DFT results

the gas-phase oxygen transfer WOCl4 + CO → WCl4 + CO2 was studied in transition-state theory with Eckart tunneling on ωB97M-V//ωB97X-D3(BJ) (remark: this method missed its lab check on rates; part of the path wasn't followed, so the barrier may be higher; needs a change of spin, so may be far slower; a far lower saddle may exist; strong spin-orbit coupling is left out), where its log10 of the high-pressure rate constant k$_{∞}$ (cm³ molecule⁻¹ s⁻¹) on the singlet potential energy surface at T = 100 °C equals -37.6, its log10 of the high-pressure rate constant k$_{∞}$ (cm³ molecule⁻¹ s⁻¹) on the singlet potential energy surface at T = 200 °C equals -32.5, its log10 of the high-pressure rate constant k$_{∞}$ (cm³ molecule⁻¹ s⁻¹) on the singlet potential energy surface at T = 300 °C equals -29.2 and its log10 of the high-pressure rate constant k$_{∞}$ (cm³ molecule⁻¹ s⁻¹) on the singlet potential energy surface at T = 400 °C equals -26.8.

Within transition-state theory with Eckart tunneling on PW6B95-D3(BJ)//ωB97X-D3(BJ), the gas-phase addition of H$_{2}$ to MoOCl$_{3}$ to form MoH(OH)Cl$_{3}$ (remark: not checked against measurements; may be far slower at low pressure) is found to have a log₁₀ of the second-order rate constant (cm³ molecule⁻¹ s⁻¹) in the infinite-pressure limit at 100 °C of -34.8, a log₁₀ of the second-order rate constant (cm³ molecule⁻¹ s⁻¹) in the infinite-pressure limit at 200 °C of -30.2, a log₁₀ of the second-order rate constant (cm³ molecule⁻¹ s⁻¹) in the infinite-pressure limit at 300 °C of -27.2 and a log₁₀ of the second-order rate constant (cm³ molecule⁻¹ s⁻¹) in the infinite-pressure limit at 400 °C of -25.0.

the gas-phase silylation Ir(C2H4)2Cp + SiH4 → Ir(C2H4)2(SiH3) + CpH was studied in transition-state theory with Eckart tunneling on r2SCAN-D4//ωB97X-D3(BJ) (remark: not checked against measurements), where its log₁₀ of the second-order rate constant (cm³ molecule⁻¹ s⁻¹) in the infinite-pressure limit at 100 °C equals -27.2, its log₁₀ of the second-order rate constant (cm³ molecule⁻¹ s⁻¹) in the infinite-pressure limit at 200 °C equals -24.3, its log₁₀ of the second-order rate constant (cm³ molecule⁻¹ s⁻¹) in the infinite-pressure limit at 300 °C equals -22.4 and its log₁₀ of the second-order rate constant (cm³ molecule⁻¹ s⁻¹) in the infinite-pressure limit at 400 °C equals -21.0.

the gas-phase reaction Si(CH3)3(N(CH3)2) + cyclo[NHSiH2NHSiH2] → Si(CH3)3(NHSiH2NHSiH2N(CH3)2) (second reactant: a molecular model of a silazane ring of two Si; surface modeled: silicon nitride) was studied in transition-state theory with Eckart tunneling on r2SCAN-D4//ωB97X-D3(BJ) (remark: not checked against measurements; a structure keeps a stray imaginary mode), where its log₁₀ of the second-order rate constant (cm³ molecule⁻¹ s⁻¹) in the infinite-pressure limit at 100 °C equals -23.9, its log₁₀ of the second-order rate constant (cm³ molecule⁻¹ s⁻¹) in the infinite-pressure limit at 200 °C equals -22.5, its log₁₀ of the second-order rate constant (cm³ molecule⁻¹ s⁻¹) in the infinite-pressure limit at 300 °C equals -21.5 and its log₁₀ of the second-order rate constant (cm³ molecule⁻¹ s⁻¹) in the infinite-pressure limit at 400 °C equals -20.8.

Within transition-state theory with Eckart tunneling on CCSD(T)//ωB97X-D3(BJ), the gas-phase reaction HF + Si(CH3)(OSiH3)3 → CH4 + SiF(OSiH3)3 (second reactant: a molecular model of a methyl; surface modeled: a low-k organosilicate) (remark: not checked against measurements) is found to have a log₁₀ of the second-order rate constant (cm³ molecule⁻¹ s⁻¹) in the infinite-pressure limit at 100 °C of -35.4, a log₁₀ of the second-order rate constant (cm³ molecule⁻¹ s⁻¹) in the infinite-pressure limit at 200 °C of -30.8, a log₁₀ of the second-order rate constant (cm³ molecule⁻¹ s⁻¹) in the infinite-pressure limit at 300 °C of -27.8 and a log₁₀ of the second-order rate constant (cm³ molecule⁻¹ s⁻¹) in the infinite-pressure limit at 400 °C of -25.6.

Within transition-state theory with Eckart tunneling on PBE0-D3(BJ)//ωB97X-D3(BJ), GeCl$_{4}$ + SiH$_{2}$Cl$_{2}$ → GeHCl$_{3}$ + SiHCl$_{3}$ (gas-phase ligand exchange) (remark: not checked against measurements) is found to have a log₁₀ of the second-order rate constant (cm³ molecule⁻¹ s⁻¹) in the infinite-pressure limit at 100 °C of -36.0, a log₁₀ of the second-order rate constant (cm³ molecule⁻¹ s⁻¹) in the infinite-pressure limit at 200 °C of -31.6, a log₁₀ of the second-order rate constant (cm³ molecule⁻¹ s⁻¹) in the infinite-pressure limit at 300 °C of -28.7 and a log₁₀ of the second-order rate constant (cm³ molecule⁻¹ s⁻¹) in the infinite-pressure limit at 400 °C of -26.6.

the gas-phase oxidative addition Mo(CH2CHCH2)Cp(CO) + CH3OH → MoH(CH2CHCH2)(CH3O)Cp(CO) was studied in transition-state theory with Eckart tunneling on r2SCAN-D4//ωB97X-D3(BJ) (remark: the same calculation in ωB97M-V missed its lab check on rates; part of the path wasn't followed, so the barrier may be higher; may be far slower at low pressure), where its log₁₀ of the second-order rate constant (cm³ molecule⁻¹ s⁻¹) in the infinite-pressure limit at 100 °C equals -13.4, its log₁₀ of the second-order rate constant (cm³ molecule⁻¹ s⁻¹) in the infinite-pressure limit at 200 °C equals -13.8, its log₁₀ of the second-order rate constant (cm³ molecule⁻¹ s⁻¹) in the infinite-pressure limit at 300 °C equals -14.0 and its log₁₀ of the second-order rate constant (cm³ molecule⁻¹ s⁻¹) in the infinite-pressure limit at 400 °C equals -14.1.

the gas-phase abstraction Ru(EtCp)(dmpd) + H → Ru(cyclo[C(CHCH3)CHCHCHCH])(dmpd) + H2 (dmpd: 2,4-dimethylpentadienyl) was studied in transition-state theory with Eckart tunneling on PBE0-D3(BJ)//ωB97X-D3(BJ) (remark: not checked against measurements), where its log₁₀ of the second-order rate constant (cm³ molecule⁻¹ s⁻¹) in the infinite-pressure limit at 100 °C equals -12.3, its log₁₀ of the second-order rate constant (cm³ molecule⁻¹ s⁻¹) in the infinite-pressure limit at 200 °C equals -12.0, its log₁₀ of the second-order rate constant (cm³ molecule⁻¹ s⁻¹) in the infinite-pressure limit at 300 °C equals -11.8 and its log₁₀ of the second-order rate constant (cm³ molecule⁻¹ s⁻¹) in the infinite-pressure limit at 400 °C equals -11.6.

Within transition-state theory with Eckart tunneling on PW6B95-D3(BJ)//ωB97X-D3(BJ), the gas-phase reaction SiCl(CH3)3 + Si(OH)(OSiH3)3 → Si(OH)(CH3)3 + SiCl(OSiH3)3 (second reactant: a molecular model of a lone silanol; surface modeled: silica) (remark: not checked against measurements; a lower saddle may exist) is found to have a log₁₀ of the second-order rate constant (cm³ molecule⁻¹ s⁻¹) in the infinite-pressure limit at 100 °C of -30.3, a log₁₀ of the second-order rate constant (cm³ molecule⁻¹ s⁻¹) in the infinite-pressure limit at 200 °C of -27.6, a log₁₀ of the second-order rate constant (cm³ molecule⁻¹ s⁻¹) in the infinite-pressure limit at 300 °C of -25.7 and a log₁₀ of the second-order rate constant (cm³ molecule⁻¹ s⁻¹) in the infinite-pressure limit at 400 °C of -24.4.

Within transition-state theory with Eckart tunneling on PW6B95-D3(BJ)//ωB97X-D3(BJ), the homogeneous gas reaction ZnCl$_{2}$ + CH$_{3}$ → ZnCl + CH$_{3}$Cl (abstraction route) is found to have a log₁₀ of the second-order rate constant (cm³ molecule⁻¹ s⁻¹) in the infinite-pressure limit at 100 °C of -22.7, a log₁₀ of the second-order rate constant (cm³ molecule⁻¹ s⁻¹) in the infinite-pressure limit at 200 °C of -20.3, a log₁₀ of the second-order rate constant (cm³ molecule⁻¹ s⁻¹) in the infinite-pressure limit at 300 °C of -18.8 and a log₁₀ of the second-order rate constant (cm³ molecule⁻¹ s⁻¹) in the infinite-pressure limit at 400 °C of -17.6.

Within transition-state theory with Eckart tunneling on PW6B95-D3(BJ)//ωB97X-D3(BJ), MoOF$_{4}$ + SiH(CH$_{3}$)$_{3}$ → MoH(O)F$_{3}$ + SiF(CH$_{3}$)$_{3}$ (gas-phase ligand exchange) (remark: not checked against measurements; part of the path wasn't followed, so the barrier may be higher) is found to have a log₁₀ of the second-order rate constant (cm³ molecule⁻¹ s⁻¹) in the infinite-pressure limit at 100 °C of -22.6, a log₁₀ of the second-order rate constant (cm³ molecule⁻¹ s⁻¹) in the infinite-pressure limit at 200 °C of -20.9, a log₁₀ of the second-order rate constant (cm³ molecule⁻¹ s⁻¹) in the infinite-pressure limit at 300 °C of -19.8 and a log₁₀ of the second-order rate constant (cm³ molecule⁻¹ s⁻¹) in the infinite-pressure limit at 400 °C of -19.1.

Within transition-state theory with Eckart tunneling on PBE0-D3(BJ)//ωB97X-D3(BJ), the gas-phase reaction WCl5 + SiH(OSiH3)3 → WHCl4 + SiCl(OSiH3)3 (second reactant: a molecular model of a hydride; surface modeled: silica) (remark: not checked against measurements; strong spin-orbit coupling is left out) is found to have a log₁₀ of the second-order rate constant (cm³ molecule⁻¹ s⁻¹) in the infinite-pressure limit at 100 °C of -21.1, a log₁₀ of the second-order rate constant (cm³ molecule⁻¹ s⁻¹) in the infinite-pressure limit at 200 °C of -20.0, a log₁₀ of the second-order rate constant (cm³ molecule⁻¹ s⁻¹) in the infinite-pressure limit at 300 °C of -19.2 and a log₁₀ of the second-order rate constant (cm³ molecule⁻¹ s⁻¹) in the infinite-pressure limit at 400 °C of -18.7.

the gas-phase protolysis Rh(C2H4)2Cp + N2H4 → Rh(NH2NH)(C2H4)2 + CpH was studied in transition-state theory with Eckart tunneling on PBE0-D3(BJ)//ωB97X-D3(BJ) (remark: the same calculation in ωB97M-V missed its lab check on rates), where its log₁₀ of the second-order rate constant (cm³ molecule⁻¹ s⁻¹) in the infinite-pressure limit at 100 °C equals -33.4, its log₁₀ of the second-order rate constant (cm³ molecule⁻¹ s⁻¹) in the infinite-pressure limit at 200 °C equals -29.5, its log₁₀ of the second-order rate constant (cm³ molecule⁻¹ s⁻¹) in the infinite-pressure limit at 300 °C equals -26.9 and its log₁₀ of the second-order rate constant (cm³ molecule⁻¹ s⁻¹) in the infinite-pressure limit at 400 °C equals -25.1.

the gas-phase reaction Ir(acac)(COD) + Si$_{2}$H$_{6}$ → Ir(SiH$_{3}$)$_{2}$(acac)(COD) (acac: acetylacetonate, cod: 1,5-cyclooctadiene) was studied in transition-state theory with Eckart tunneling on PBE0-D3(BJ)//ωB97X-D3(BJ) (remark: the same calculation in ωB97M-V missed its lab check on rates; may be far slower at low pressure), where its log₁₀ of the second-order rate constant (cm³ molecule⁻¹ s⁻¹) in the infinite-pressure limit at 100 °C equals -21.0, its log₁₀ of the second-order rate constant (cm³ molecule⁻¹ s⁻¹) in the infinite-pressure limit at 200 °C equals -19.8, its log₁₀ of the second-order rate constant (cm³ molecule⁻¹ s⁻¹) in the infinite-pressure limit at 300 °C equals -19.0 and its log₁₀ of the second-order rate constant (cm³ molecule⁻¹ s⁻¹) in the infinite-pressure limit at 400 °C equals -18.4.

Within transition-state theory with Eckart tunneling on PW6B95-D3(BJ)//ωB97X-D3(BJ), the gas-phase reaction Al(CH3CH(CH3)O)(CH3)2 + Si(NH2)4 → Al(NHSi(NH2)3)(CH3CH(CH3)O)(CH3) + CH4 (second reactant: a molecular model of an amino group; surface modeled: silicon nitride) (remark: not checked against measurements) is found to have a log₁₀ of the second-order rate constant (cm³ molecule⁻¹ s⁻¹) in the infinite-pressure limit at 100 °C of -17.9, a log₁₀ of the second-order rate constant (cm³ molecule⁻¹ s⁻¹) in the infinite-pressure limit at 200 °C of -17.7, a log₁₀ of the second-order rate constant (cm³ molecule⁻¹ s⁻¹) in the infinite-pressure limit at 300 °C of -17.5 and a log₁₀ of the second-order rate constant (cm³ molecule⁻¹ s⁻¹) in the infinite-pressure limit at 400 °C of -17.3.

Within transition-state theory with Eckart tunneling on r2SCAN-D4//ωB97X-D3(BJ), the gas-phase reaction WF6 + C6H5OH → W(OC6H5)F5 + HF (second reactant: a molecular model of a phenolic hydroxyl; surface modeled: an oxidised carbon mask, or a resist) (remark: not checked against measurements) is found to have a log₁₀ of the second-order rate constant (cm³ molecule⁻¹ s⁻¹) in the infinite-pressure limit at 100 °C of -23.7, a log₁₀ of the second-order rate constant (cm³ molecule⁻¹ s⁻¹) in the infinite-pressure limit at 200 °C of -21.9, a log₁₀ of the second-order rate constant (cm³ molecule⁻¹ s⁻¹) in the infinite-pressure limit at 300 °C of -20.7 and a log₁₀ of the second-order rate constant (cm³ molecule⁻¹ s⁻¹) in the infinite-pressure limit at 400 °C of -19.9.

Within transition-state theory with Eckart tunneling on PBE0-D3(BJ)//ωB97X-D3(BJ), the gas-phase abstraction Co(tmeda)Cl2 + CH3 → Co(tmeda)Cl + CH3Cl (tmeda: tetramethylethylenediamine) (remark: not checked against measurements) is found to have a log₁₀ of the second-order rate constant (cm³ molecule⁻¹ s⁻¹) in the infinite-pressure limit at 100 °C of -27.1, a log₁₀ of the second-order rate constant (cm³ molecule⁻¹ s⁻¹) in the infinite-pressure limit at 200 °C of -24.4, a log₁₀ of the second-order rate constant (cm³ molecule⁻¹ s⁻¹) in the infinite-pressure limit at 300 °C of -22.6 and a log₁₀ of the second-order rate constant (cm³ molecule⁻¹ s⁻¹) in the infinite-pressure limit at 400 °C of -21.3.

Within transition-state theory with Eckart tunneling on PW6B95-D3(BJ)//ωB97X-D3(BJ), the gas-phase abstraction Ir(MeCp)(cod) + OH → Ir(cyclo[C(CH2)CHCHCHCH])(cod) + H2O (cod: 1,5-cyclooctadiene) (remark: not checked against measurements; overstated, as the saddle lies below the reactants) is found to have a log₁₀ of the second-order rate constant (cm³ molecule⁻¹ s⁻¹) in the infinite-pressure limit at 100 °C of -10.5, a log₁₀ of the second-order rate constant (cm³ molecule⁻¹ s⁻¹) in the infinite-pressure limit at 200 °C of -11.2, a log₁₀ of the second-order rate constant (cm³ molecule⁻¹ s⁻¹) in the infinite-pressure limit at 300 °C of -11.6 and a log₁₀ of the second-order rate constant (cm³ molecule⁻¹ s⁻¹) in the infinite-pressure limit at 400 °C of -11.8.

the gas-phase reaction H2O + SiF(OSiH3)3 → HF + Si(OH)(OSiH3)3 (second reactant: a molecular model of a fluoride; surface modeled: silica) was studied in transition-state theory with Eckart tunneling on PBE0-D3(BJ)//ωB97X-D3(BJ) (remark: not checked against measurements), where its log₁₀ of the second-order rate constant (cm³ molecule⁻¹ s⁻¹) in the infinite-pressure limit at 100 °C equals -29.2, its log₁₀ of the second-order rate constant (cm³ molecule⁻¹ s⁻¹) in the infinite-pressure limit at 200 °C equals -26.0, its log₁₀ of the second-order rate constant (cm³ molecule⁻¹ s⁻¹) in the infinite-pressure limit at 300 °C equals -23.9 and its log₁₀ of the second-order rate constant (cm³ molecule⁻¹ s⁻¹) in the infinite-pressure limit at 400 °C equals -22.3.

Within transition-state theory with Eckart tunneling on PBE0-D3(BJ)//ωB97X-D3(BJ), the gas-phase abstraction Ru(EtCp)2 + CH3 → Ru(cyclo[C(CH2CH2)CHCHCHCH])(EtCp) + CH4 (remark: not checked against measurements) is found to have a log₁₀ of the second-order rate constant (cm³ molecule⁻¹ s⁻¹) in the infinite-pressure limit at 100 °C of -17.9, a log₁₀ of the second-order rate constant (cm³ molecule⁻¹ s⁻¹) in the infinite-pressure limit at 200 °C of -17.1, a log₁₀ of the second-order rate constant (cm³ molecule⁻¹ s⁻¹) in the infinite-pressure limit at 300 °C of -16.4 and a log₁₀ of the second-order rate constant (cm³ molecule⁻¹ s⁻¹) in the infinite-pressure limit at 400 °C of -15.9.

the gas-phase reaction MoF6 + Si(NH2)(OSiH3)3 → Mo(NHSi(OSiH3)3)F5 + HF (second reactant: a molecular model of an amino group on oxide; surface modeled: silicon oxynitride) was studied in transition-state theory with Eckart tunneling on ωB97M-V//ωB97X-D3(BJ) (remark: not checked against measurements), where its log₁₀ of the second-order rate constant (cm³ molecule⁻¹ s⁻¹) in the infinite-pressure limit at 100 °C equals -25.9, its log₁₀ of the second-order rate constant (cm³ molecule⁻¹ s⁻¹) in the infinite-pressure limit at 200 °C equals -24.0, its log₁₀ of the second-order rate constant (cm³ molecule⁻¹ s⁻¹) in the infinite-pressure limit at 300 °C equals -22.7 and its log₁₀ of the second-order rate constant (cm³ molecule⁻¹ s⁻¹) in the infinite-pressure limit at 400 °C equals -21.8.

the gas-phase reaction Si(CH3)3(OCH3) + SiF(OH)(OSiH3)2 → Si(CH3)3(OSiF(OSiH3)2) + CH3OH (second reactant: a molecular model of a silanol beside a fluoride; surface modeled: silica) was studied in transition-state theory with Eckart tunneling on PW6B95-D3(BJ)//ωB97X-D3(BJ) (remark: not checked against measurements), where its log₁₀ of the second-order rate constant (cm³ molecule⁻¹ s⁻¹) in the infinite-pressure limit at 100 °C equals -30.1, its log₁₀ of the second-order rate constant (cm³ molecule⁻¹ s⁻¹) in the infinite-pressure limit at 200 °C equals -27.5, its log₁₀ of the second-order rate constant (cm³ molecule⁻¹ s⁻¹) in the infinite-pressure limit at 300 °C equals -25.7 and its log₁₀ of the second-order rate constant (cm³ molecule⁻¹ s⁻¹) in the infinite-pressure limit at 400 °C equals -24.5.

Within transition-state theory with Eckart tunneling on PBE0-D3(BJ)//ωB97X-D3(BJ), the oxidative addition reaction RhCl(PF₃) + N₂H₄ → Rh(NH₂)₂Cl(PF₃) in the gas phase (remark: the same calculation in ωB97M-V missed its lab check on rates; needs a change of spin, so may be far slower; may be far slower at low pressure; a path in another spin may be far faster) is found to have a common logarithm of the limiting high-pressure second-order rate constant in cm³/(molecule·s) at 100 °C via the triplet pathway of -20.7, a common logarithm of the limiting high-pressure second-order rate constant in cm³/(molecule·s) at 200 °C via the triplet pathway of -19.3, a common logarithm of the limiting high-pressure second-order rate constant in cm³/(molecule·s) at 300 °C via the triplet pathway of -18.4 and a common logarithm of the limiting high-pressure second-order rate constant in cm³/(molecule·s) at 400 °C via the triplet pathway of -17.7.

the gas-phase reaction MoOF4 + Si(OH)(NH2)3 → MoO(OSi(NH2)3)F3 + HF (second reactant: a molecular model of a silanol on nitride; surface modeled: silicon nitride) was studied in transition-state theory with Eckart tunneling on r2SCAN-D4//ωB97X-D3(BJ) (remark: not checked against measurements), where its log₁₀ of the second-order rate constant (cm³ molecule⁻¹ s⁻¹) in the infinite-pressure limit at 100 °C equals -14.3, its log₁₀ of the second-order rate constant (cm³ molecule⁻¹ s⁻¹) in the infinite-pressure limit at 200 °C equals -14.5, its log₁₀ of the second-order rate constant (cm³ molecule⁻¹ s⁻¹) in the infinite-pressure limit at 300 °C equals -14.7 and its log₁₀ of the second-order rate constant (cm³ molecule⁻¹ s⁻¹) in the infinite-pressure limit at 400 °C equals -14.8.

the gas-phase reaction Ga(CH$_{3}$)$_{3}$ + HCl → Ga(CH$_{3}$)$_{2}$Cl + CH$_{4}$ was studied in transition-state theory with Eckart tunneling on ωB97M-V//ωB97X-D3(BJ) (remark: this method missed its lab check on rates), where its log₁₀ of the second-order rate constant (cm³ molecule⁻¹ s⁻¹) in the infinite-pressure limit at 100 °C equals -15.9, its log₁₀ of the second-order rate constant (cm³ molecule⁻¹ s⁻¹) in the infinite-pressure limit at 200 °C equals -15.3, its log₁₀ of the second-order rate constant (cm³ molecule⁻¹ s⁻¹) in the infinite-pressure limit at 300 °C equals -14.8 and its log₁₀ of the second-order rate constant (cm³ molecule⁻¹ s⁻¹) in the infinite-pressure limit at 400 °C equals -14.5.

Within transition-state theory with Eckart tunneling on CCSD(T)//ωB97X-D3(BJ), the homogeneous gas reaction SiH$_{2}$(CH$_{3}$)$_{2}$ + OH → SiH$_{2}$(CH$_{2}$)(CH$_{3}$) + H$_{2}$O (abstraction route) (remark: this method's rates of abstraction were about tenfold off measurements) is found to have a log₁₀ of the second-order rate constant (cm³ molecule⁻¹ s⁻¹) in the infinite-pressure limit at 100 °C of -13.5, a log₁₀ of the second-order rate constant (cm³ molecule⁻¹ s⁻¹) in the infinite-pressure limit at 200 °C of -13.2, a log₁₀ of the second-order rate constant (cm³ molecule⁻¹ s⁻¹) in the infinite-pressure limit at 300 °C of -13.0 and a log₁₀ of the second-order rate constant (cm³ molecule⁻¹ s⁻¹) in the infinite-pressure limit at 400 °C of -12.8.

the gas-phase addition reaction Ru[C(CH2)3](CO)$_{2}$ + NH$_{3}$ → RuH(NH$_{2}$)[C(CH2)3](CO)$_{2}$ (tmm: trimethylenemethane) was studied in transition-state theory with Eckart tunneling on r2SCAN-D4//ωB97X-D3(BJ) (remark: the same calculation in ωB97M-V missed its lab check on rates; may be far slower at low pressure; the pair may be trapped as a complex), where its log₁₀ of the second-order rate constant (cm³ molecule⁻¹ s⁻¹) in the infinite-pressure limit at 100 °C equals -24.5, its log₁₀ of the second-order rate constant (cm³ molecule⁻¹ s⁻¹) in the infinite-pressure limit at 200 °C equals -22.2, its log₁₀ of the second-order rate constant (cm³ molecule⁻¹ s⁻¹) in the infinite-pressure limit at 300 °C equals -20.6 and its log₁₀ of the second-order rate constant (cm³ molecule⁻¹ s⁻¹) in the infinite-pressure limit at 400 °C equals -19.5.

the gas-phase oxidative addition IrCp(CO) + CH3OH → IrH(CH3O)Cp(CO) was studied in transition-state theory with Eckart tunneling on PBE0-D3(BJ)//ωB97X-D3(BJ) (remark: the same calculation in ωB97M-V missed its lab check on rates; needs a change of spin, so may be far slower; overstated, as the saddle lies below the reactants; may be far slower at low pressure; a path in another spin may be far faster; strong spin-orbit coupling is left out), where its log10 of the high-pressure rate constant k$_{∞}$ (cm³ molecule⁻¹ s⁻¹) on the singlet potential energy surface at T = 100 °C equals -10.3, its log10 of the high-pressure rate constant k$_{∞}$ (cm³ molecule⁻¹ s⁻¹) on the singlet potential energy surface at T = 200 °C equals -11.3, its log10 of the high-pressure rate constant k$_{∞}$ (cm³ molecule⁻¹ s⁻¹) on the singlet potential energy surface at T = 300 °C equals -12.0 and its log10 of the high-pressure rate constant k$_{∞}$ (cm³ molecule⁻¹ s⁻¹) on the singlet potential energy surface at T = 400 °C equals -12.4.

Within transition-state theory with Eckart tunneling on ωB97M-V//ωB97X-D3(BJ), the gas-phase abstraction Cu(iPr-amd) + OH → Cu(CH3CH(CH2)NC(CH3)NCH(CH3)CH3) + H2O (iPr-amd: N,N'-diisopropylacetamidinate) (remark: not checked against measurements; in ωB97M-V at 300 °C it's limited by collisions, so only an upper bound; overstated, as the saddle lies below the reactants; the pair may be trapped as a complex) is found to have a log₁₀ of the second-order rate constant (cm³ molecule⁻¹ s⁻¹) in the infinite-pressure limit at 100 °C of -9.3, a log₁₀ of the second-order rate constant (cm³ molecule⁻¹ s⁻¹) in the infinite-pressure limit at 200 °C of -9.2, a log₁₀ of the second-order rate constant (cm³ molecule⁻¹ s⁻¹) in the infinite-pressure limit at 300 °C of -9.2 and a log₁₀ of the second-order rate constant (cm³ molecule⁻¹ s⁻¹) in the infinite-pressure limit at 400 °C of -9.2.

Within transition-state theory with Eckart tunneling on PW6B95-D3(BJ)//ωB97X-D3(BJ), the vapor-phase conversion of Rh(CH$_{2}$CHCH$_{2}$)(CO)$_{2}$ into RhH(CH$_{2}$CHCH$_{2}$)I(CO)$_{2}$ via HI oxidative addition (remark: the same calculation in ωB97M-V missed its lab check on rates; part of the path wasn't followed, so the barrier may be higher; overstated, as the saddle lies below the reactants; may be far slower at low pressure) is found to have a log₁₀ of the second-order rate constant (cm³ molecule⁻¹ s⁻¹) in the infinite-pressure limit at 100 °C of -14.3, a log₁₀ of the second-order rate constant (cm³ molecule⁻¹ s⁻¹) in the infinite-pressure limit at 200 °C of -14.2, a log₁₀ of the second-order rate constant (cm³ molecule⁻¹ s⁻¹) in the infinite-pressure limit at 300 °C of -14.1 and a log₁₀ of the second-order rate constant (cm³ molecule⁻¹ s⁻¹) in the infinite-pressure limit at 400 °C of -14.0.

Nb(CH$_{3}$)$_{3}$Cl$_{2}$ + SiH$_{4}$ → Nb(SiH$_{3}$)(CH$_{3}$)$_{2}$Cl$_{2}$ + CH$_{4}$ (silylation, gas phase) was studied in transition-state theory with Eckart tunneling on r2SCAN-D4//ωB97X-D3(BJ) (remark: not checked against measurements), where its log₁₀ of the second-order rate constant (cm³ molecule⁻¹ s⁻¹) in the infinite-pressure limit at 100 °C equals -28.5, its log₁₀ of the second-order rate constant (cm³ molecule⁻¹ s⁻¹) in the infinite-pressure limit at 200 °C equals -25.3, its log₁₀ of the second-order rate constant (cm³ molecule⁻¹ s⁻¹) in the infinite-pressure limit at 300 °C equals -23.2 and its log₁₀ of the second-order rate constant (cm³ molecule⁻¹ s⁻¹) in the infinite-pressure limit at 400 °C equals -21.7.

the gas-phase abstraction Rh(acac)(cod) + H → Rh(cyclo[CH2CH2CHCHCH2CHCHCH])(acac) + H2 (acac: acetylacetonate, cod: 1,5-cyclooctadiene) was studied in transition-state theory with Eckart tunneling on ωB97M-V//ωB97X-D3(BJ) (remark: not checked against measurements), where its log₁₀ of the second-order rate constant (cm³ molecule⁻¹ s⁻¹) in the infinite-pressure limit at 100 °C equals -12.9, its log₁₀ of the second-order rate constant (cm³ molecule⁻¹ s⁻¹) in the infinite-pressure limit at 200 °C equals -12.4, its log₁₀ of the second-order rate constant (cm³ molecule⁻¹ s⁻¹) in the infinite-pressure limit at 300 °C equals -12.1 and its log₁₀ of the second-order rate constant (cm³ molecule⁻¹ s⁻¹) in the infinite-pressure limit at 400 °C equals -11.8.